Relaxed structures from a DFT study of In on Hf's site near the interface of amorphous HfO2 on amorphous In3GaZn2O8

They can include metastable forms and reference structures, such as a clean host or a free molecule. Learned potentials proposed many of the starting structures, and made any amorphous part.

A periodic cell (Ga20Hf79In61O320Zn40, charge -1), relaxed in HSE06:
520
Lattice="11 11 0 -11 11 0 0 0 26.6804" pbc="T T T"
O 4.344 5.784 0.324
In 1.717 9.243 0.261
O 4.34 16.786 0.325
In 1.719 20.244 0.261
O -5.962 11.037 0.536
O 5.043 11.035 0.531
O -7.523 8.291 0.72
O 3.476 8.29 0.717
Ga 0.831 4.078 0.755
Ga 0.834 15.077 0.753
O -0.491 5.398 0.922
O -0.488 16.398 0.92
In -1.361 1.826 0.954
In -1.359 12.827 0.954
O 0.408 7.787 1.118
Zn -5.939 12.894 1.111
Zn 5.065 12.891 1.107
O 0.409 18.787 1.117
O -3.967 5.314 1.428
Zn -4.097 7.401 1.419
Zn 6.903 7.402 1.422
O -3.968 16.316 1.43
O -3.574 9.672 1.468
O 7.429 9.674 1.468
O -2.144 7.359 1.569
O -2.143 18.358 1.564
In -1.393 9.403 1.791
In -1.392 20.401 1.79
O 0.603 2.592 1.916
O 0.696 10.219 1.894
In -9.098 11.944 1.93
In 1.905 11.945 1.922
O 0.604 13.592 1.916
O 0.696 21.217 1.895
O 1.941 5.07 1.966
In -6.149 9.525 1.958
In 4.849 9.524 1.954
O 1.942 16.069 1.967
In 3.659 6.533 2.101
In 3.659 17.532 2.104
Zn -3.788 11.423 2.285
Zn 7.213 11.419 2.292
In -2.103 5.277 2.354
Ga 0.731 6.463 2.401
O -7.443 13.157 2.439
O 3.559 13.157 2.436
Zn -5.061 15.14 2.444
Zn 5.937 15.138 2.439
In -2.102 16.277 2.353
Ga 0.731 17.462 2.4
O -1.768 11.417 2.484
O 9.232 11.416 2.482
O -4.555 13.295 2.514
O 6.447 13.293 2.513
O -1.827 3.215 2.773
O -5.623 7.633 2.757
O 5.376 7.633 2.757
O -1.826 14.216 2.773
O -7.893 10.413 2.924
O 3.107 10.413 2.919
Zn 3.022 3.826 3.272
O 2.116 7.367 3.262
Zn 3.023 14.824 3.272
O 2.115 18.365 3.263
O 4.604 5.045 3.441
O 4.605 16.044 3.441
O -5.236 10.715 3.545
O 5.762 10.713 3.544
O -0.51 5.986 3.657
In 1.518 9.258 3.687
O -0.51 16.986 3.656
In 1.518 20.256 3.688
Zn 4.2 11.846 3.85
O -0.756 9.106 3.882
Zn -6.798 11.846 3.852
O -0.757 20.104 3.881
In 0.003 3.349 4.005
Zn -3.234 13.445 3.974
Zn 7.765 13.446 3.973
In 0.003 14.351 4.006
O -3.109 5.634 4.242
O -3.109 16.633 4.242
O 0.649 1.281 4.314
O 0.648 12.284 4.317
In -1.073 11.123 4.526
In 9.926 11.121 4.524
In -5.245 6.587 4.663
In 5.754 6.588 4.663
In -1.78 7.397 4.668
In -1.781 18.395 4.67
O 1.846 3.999 4.756
O 1.847 15 4.757
O -3.737 8.107 4.865
O 7.262 8.107 4.863
O -3.005 11.685 4.947
O 7.994 11.684 4.944
In -4.386 9.946 5.321
In 6.612 9.944 5.319
O -7.547 12.313 5.511
O 3.454 12.314 5.509
O -1.203 3.679 5.638
O -1.201 14.683 5.639
O 3.813 6.91 5.668
O -9.178 9.301 5.736
O 1.821 9.3 5.735
O -3.939 14.101 5.686
O 7.06 14.101 5.686
O 3.814 17.91 5.667
Ga -2.915 4.659 5.854
Ga -2.914 15.66 5.855
In 2.592 5.261 6.223
In 2.593 16.262 6.224
O -6.282 9.71 6.313
O 4.718 9.709 6.313
In -9.489 12.096 6.258
In 1.512 12.101 6.26
O -4.689 5.523 6.352
O -4.689 16.524 6.352
O -1.114 7.909 6.55
Ga -7.671 8.472 6.507
Ga 3.327 8.472 6.507
O -0.373 11.015 6.532
O 10.626 11.013 6.529
O -1.116 18.908 6.551
Ga -6.758 11.402 6.921
Ga 4.241 11.402 6.919
Zn -5.498 14.598 6.882
Zn 5.502 14.598 6.883
Zn 0.299 9.157 6.979
In -3.392 12.426 6.959
In 7.608 12.425 6.956
Zn 0.298 20.154 6.979
O -3.585 10.361 7.204
O 7.415 10.361 7.201
O -5.45 12.573 7.401
O 5.551 12.573 7.4
O 3.83 4.268 7.497
O -2.192 5.297 7.453
O 1.009 5.498 7.482
O 3.831 15.268 7.498
O -2.193 16.299 7.455
O 1.011 16.501 7.484
In -0.433 3.957 7.664
In -0.433 14.959 7.668
O 0.838 2.232 7.916
Ga -1.86 7.03 7.941
O -8.283 11.266 7.91
O 2.718 11.266 7.909
O 0.841 13.236 7.918
Ga -1.86 18.03 7.945
O -1.931 2.3 8.065
O -1.93 13.303 8.064
Zn -4.645 6.05 8.175
O 2.795 8.102 8.233
Zn -4.646 17.049 8.176
O 2.8 19.102 8.234
In -0.711 11.567 8.572
In 10.287 11.563 8.57
O -3.469 7.547 8.735
O 7.528 7.548 8.734
O -4.673 15.077 8.807
O 6.329 15.077 8.808
O 0.462 9.753 8.862
O 0.461 20.752 8.861
Zn 1.466 6.709 8.979
Zn 1.468 17.709 8.982
In -3.977 9.653 9.09
In 7.02 9.651 9.087
O -0.599 7.006 9.287
O -0.599 18.009 9.29
Zn -5.581 12.318 9.424
Zn 5.418 12.314 9.422
Zn -8.881 12.915 9.358
Zn 2.116 12.923 9.367
In 4.298 4.458 9.549
In -8.399 9.765 9.53
In 2.603 9.767 9.529
O -5.989 10.386 9.57
O 5.009 10.384 9.568
In 4.298 15.458 9.551
In -2.984 3.349 9.746
O -1.974 10.034 9.735
O 9.024 10.03 9.731
O 7.288 12.245 9.721
O -3.711 12.252 9.722
In -2.982 14.355 9.748
O -0.971 4.221 9.786
O -5.735 6.409 9.833
O 5.259 6.412 9.833
O -0.971 15.222 9.787
O -7.027 13.447 9.88
O 3.979 13.447 9.885
O 2.649 5.644 10.245
O 2.656 16.649 10.247
Ga -0.508 8.791 10.259
Ga -0.509 19.79 10.262
O -0.586 1.186 10.518
O -0.584 12.194 10.518
O 1.314 8.027 10.704
O -8.695 11.432 10.735
O 2.308 11.433 10.734
O 1.322 19.033 10.699
Ga -1.207 5.891 10.775
Ga -1.207 16.89 10.781
In -3.998 7.042 10.989
In 6.995 7.045 10.99
O -3.004 16.257 11.146
In 3.778 18.163 11.149
O 1.639 2.949 11.182
O -2.996 5.254 11.159
In 3.768 7.158 11.153
O -4.369 9.056 11.152
O 6.633 9.06 11.152
O 1.646 13.956 11.182
O -1.846 7.65 11.324
In -2.483 11.581 11.255
In 8.513 11.567 11.252
O -1.848 18.65 11.327
O -7.432 9.135 11.534
O 3.565 9.131 11.526
Ga -5.843 10.122 11.541
Ga 5.153 10.117 11.539
In -0.399 3.015 11.581
In -0.395 14.022 11.594
O -2.495 2.693 11.762
O -2.495 13.703 11.769
Zn -10.248 11.373 11.852
Zn 0.757 11.377 11.851
In -7.448 12.908 11.92
In 3.555 12.91 11.924
O 4.04 4.058 12.095
In 2.023 4.768 12.104
O -0.207 9.678 12.076
O 4.042 15.063 12.103
In 2.024 15.777 12.11
O -0.205 20.676 12.077
O -0.135 5.217 12.161
O -5.588 11.879 12.21
O 5.42 11.872 12.214
O -0.122 16.224 12.156
O -5.581 6.741 12.547
O 5.408 6.731 12.553
In 1.312 8.315 12.781
In 1.333 19.319 12.774
Zn -2.959 4.198 12.902
Zn -2.98 15.212 12.9
O -2.958 10.687 13.016
O 8.06 10.686 13.028
O 2.591 6.587 13.143
In -1.886 8.797 13.08
O -0.165 12.507 13.148
O 2.625 17.595 13.147
In -1.875 19.777 13.094
O -0.187 1.505 13.155
Ga 4.965 5.076 13.279
Ga 4.972 16.09 13.272
O -8.403 11.994 13.549
O 2.62 11.998 13.556
O 5.2 9.847 13.665
O -5.796 9.861 13.671
O -0.31 7.48 13.849
O -4.628 15.066 13.815
O 6.388 15.084 13.795
O -0.279 18.492 13.839
O 1.225 3.924 13.948
Zn 5.876 8.04 13.989
Zn -5.124 8.055 13.979
O 1.23 14.94 13.951
O -3.267 7.739 14.1
O 7.732 7.745 14.119
Hf -4.644 11.427 14.223
Hf 6.358 11.404 14.214
Zn -7.627 10.372 14.335
Zn 3.367 10.366 14.333
O -1.808 4.587 14.412
Hf -0.035 5.573 14.367
O -1.845 15.709 14.366
Hf -0.039 16.589 14.392
O -8.757 8.764 14.644
O 2.241 8.756 14.637
Hf 1.182 2.022 14.685
Zn -1.194 11.731 14.727
Zn 9.786 11.721 14.701
Hf 1.193 13.046 14.69
O 4.277 5.294 14.991
O 4.33 16.305 15.008
O -5.84 12.907 15.088
O 5.216 12.921 15.097
Hf 3.133 6.996 15.343
Hf 3.144 18.005 15.349
O -10.506 10.947 15.393
O 0.504 10.915 15.377
O 8.073 11.447 15.391
O -2.926 11.474 15.382
Zn -2.711 6.721 15.576
Zn -2.729 17.649 15.567
O -0.565 2.436 15.659
O -6.091 7.979 15.676
O 4.887 7.98 15.675
O -0.52 13.395 15.654
O 1.476 5.918 15.808
Hf -5.194 14.894 15.797
Hf 5.827 14.894 15.772
O 1.518 16.906 15.82
O -0.996 5.946 16.247
O -5.128 10.768 16.193
O 5.862 10.761 16.185
O -8.559 13.355 16.237
O 2.484 13.382 16.234
O -0.95 17.041 16.248
O -7.875 10.709 16.292
O 3.121 10.714 16.291
Hf -1.743 3.864 16.437
O -4.038 5.445 16.388
O -3.62 13.781 16.447
O 7.49 13.807 16.387
In -1.764 14.846 16.391
O -4.174 16.511 16.395
Hf -9.629 9.738 16.689
Hf 1.371 9.736 16.684
Hf 4.34 12.211 16.848
Hf -6.662 12.202 16.853
O -3.354 7.939 17.07
O 7.646 7.942 17.068
Hf -5.182 8.937 17.209
Hf 5.821 8.928 17.202
O 2.483 7.822 17.263
Hf -3.224 11.93 17.326
Hf 7.788 11.919 17.319
O -6.395 14.395 17.349
O 4.685 14.394 17.348
O 2.501 18.847 17.263
O -0.201 8.28 17.387
O -0.181 19.32 17.401
O 0.15 4.118 17.593
Hf 0.649 6.411 17.637
O 0.189 15.152 17.637
Hf 0.635 17.41 17.623
O -1.517 10.677 17.658
O 9.472 10.695 17.674
Hf 2.038 3.317 17.912
Hf 2.02 14.331 17.915
O -1.749 2.088 18.245
O -2.356 4.661 18.221
O -2.385 15.677 18.196
Hf -1.952 8.818 18.342
O -5.074 12.263 18.345
O 5.95 12.274 18.326
O -1.797 13.024 18.336
Hf -3.92 17.016 18.349
Hf -1.953 19.809 18.339
Hf -3.914 6.024 18.353
O -5.684 7.392 18.436
O 5.3 7.408 18.441
O -6.5 9.897 18.535
O 4.497 9.908 18.532
O -3.777 10.026 18.533
O 7.225 10.032 18.525
O -9.707 10.688 18.482
O 1.291 10.666 18.484
O 2.183 5.192 18.714
O -7.642 12.88 18.691
O 3.372 12.894 18.683
O 2.219 16.198 18.726
O 0.899 2.153 19.134
O 0.897 13.127 19.121
Hf -0.511 0.576 19.231
Hf -0.527 11.57 19.244
O -5.044 15.817 19.333
O 5.992 15.811 19.34
Hf -0.935 3.687 19.432
Hf -7.373 8.154 19.395
Hf 3.625 8.162 19.394
Hf -5.763 14.001 19.45
Hf 5.246 13.997 19.445
Hf -0.968 14.686 19.386
O -0.306 5.887 19.508
O -2.649 7.191 19.502
O -0.307 16.916 19.505
O -2.655 18.207 19.505
O 1.513 7.738 19.763
O 1.525 18.744 19.772
O -0.986 9.494 20.009
Hf -5.102 10.71 20.035
Hf 5.9 10.704 20.029
O -0.978 20.502 20.003
Hf -8.503 11.686 20.104
Hf 2.496 11.685 20.081
O 6.83 13.441 20.517
O -4.185 13.451 20.528
Hf 1.537 5.796 20.634
Hf 1.537 16.793 20.622
O -1.166 1.955 20.706
O -2.273 4.506 20.738
O 3.63 6.574 20.662
O -6.486 12.042 20.742
O 4.521 12.042 20.729
O -1.164 12.962 20.731
O -2.289 15.516 20.711
O 3.645 17.579 20.67
O -8.276 9.73 20.756
O 2.723 9.728 20.754
O -5.924 9.041 20.915
O 5.074 9.037 20.912
O 0.492 4.007 21.041
O -10.362 11.201 21.01
O 0.643 11.199 21.01
O 0.483 15.013 21.012
Hf -1.691 6.351 21.136
Hf -1.687 17.35 21.12
Hf 0.713 9.091 21.194
O -6.712 14.693 21.154
O 4.313 14.696 21.156
Hf 0.712 20.086 21.194
O -3.678 10.648 21.394
O 7.32 10.64 21.393
O -8.698 12.935 21.732
O 2.311 12.94 21.709
O 0.112 6.991 21.887
O 0.111 17.995 21.89
Hf -3.495 14.498 21.996
Hf 7.49 14.495 21.994
Hf 0.321 2.162 22.078
O -2.948 7.616 22.104
Hf 0.33 13.178 22.064
O -2.941 18.611 22.107
Hf 4.397 5.496 22.223
Hf 4.398 16.497 22.229
O -4.583 5.218 22.393
O -4.586 16.212 22.391
O 2.264 5.644 22.538
O 2.262 16.638 22.529
Hf -7.092 9.149 22.599
Hf 3.906 9.149 22.596
Hf 4.158 13.154 22.649
Hf -2.781 9.53 22.665
Hf 8.217 9.525 22.665
Hf -6.84 13.156 22.657
O 1.967 8.571 22.828
O -0.768 9.411 22.803
O 1.97 19.571 22.831
O -0.769 20.413 22.804
O -2.137 5.369 23.083
O -6.79 11.044 23.131
O 4.211 11.044 23.125
O -2.14 16.352 23.071
O -2.104 2.624 23.28
O -6.196 7.383 23.282
O 4.796 7.379 23.276
O -4.802 13.372 23.268
O 6.198 13.367 23.264
O -2.109 13.624 23.297
O 4.042 4.059 23.64
O 4.041 15.054 23.639
O 0.601 0.688 23.726
O 0.604 11.69 23.722
O 0.424 3.258 23.822
Hf -3.728 6.592 23.8
Hf 1.354 6.874 23.819
O 0.423 14.265 23.817
Hf -3.723 17.584 23.794
Hf 1.353 17.869 23.809
O 7.289 8.646 24.268
O -3.707 8.651 24.267
O -2.38 10.917 24.256
O 8.62 10.915 24.253
Hf -1.281 4.223 24.552
O -7.786 12.837 24.569
O 3.211 12.834 24.562
Hf -1.285 15.225 24.557
Hf -0.479 10.263 24.686
Hf -3.461 12.713 24.678
Hf 7.541 12.708 24.672
Hf -0.481 21.257 24.689
O -0.059 5.92 24.912
O -7.249 9.214 24.856
O 3.754 9.213 24.85
O -4.859 11.2 24.949
O 6.142 11.201 24.945
O -0.056 16.919 24.91
O -5.235 5.812 25.005
O 5.769 5.816 25.004
O 2.815 6.317 25.048
O 2.818 17.314 25.039
O 0.593 8.518 25.241
O 0.592 19.515 25.243
Hf 1.171 1.912 25.26
Hf -6.867 11.128 25.269
Hf 4.132 11.128 25.264
Hf 1.17 12.916 25.252
O -2.959 3.512 25.487
O -2.577 6.254 25.486
O -2.959 14.511 25.502
O -2.567 17.245 25.475
Hf 3.849 4.348 25.603
Hf -6.504 7.402 25.586
Hf 4.499 7.402 25.582
Hf 3.852 15.349 25.602
Hf -3.692 9.9 26.072
Hf 7.304 9.9 26.072
O -0.15 0.583 26.195
O -0.404 3.132 26.213
O -1.691 9.159 26.221
O -0.147 11.587 26.193
O -0.401 14.133 26.212
O -1.694 20.157 26.218
O 2.163 3.522 26.281
Zn -4.235 4.694 26.305
O 2.166 14.522 26.28
Zn -4.241 15.694 26.308
Hf -0.967 7.119 26.363
O -5.735 14.201 26.411
O 5.268 14.202 26.411
Hf -0.963 18.118 26.36
O -8.622 11.3 26.508
O 2.381 11.298 26.506
O -4.952 8.315 26.554
O 6.046 8.316 26.559
O -3.044 11.968 26.637
O 7.956 11.97 26.631
